DFT results

Task: estimate the HSEsol result for tetragonal ZrTaTi2V2Ru2 (P-4m2, No. 115).
Answer: calculated band gap 0.0 eV